Computed values

We ran rev-vdW-DF2 on CH₂CHCH₂ on the Al-terminated (101̄1) surface of Ni₂Al₃ and found that its net charge of the adsorbed species by Bader analysis is -1.88 e, its Δφ on adsorption at 1.21 nm² per adsorbate is 0.22 eV and its maximum harmonic vibrational wavenumber of the adsorbate is 2945 cm^-1.
We ran rev-vdW-DF2 on SiH₃SiH₂SiH₂ on Co/Si-terminated CoSi(100) with preadsorbed acac (2.6 nm⁻²) (1.56 nm² cell, acac: acetylacetonate) and found that its net charge of the adsorbed species by Bader analysis is 0.01 e, its ΔΦ_ads is 0.17 eV and its maximum harmonic vibrational wavenumber of the adsorbate is 2116 cm^-1.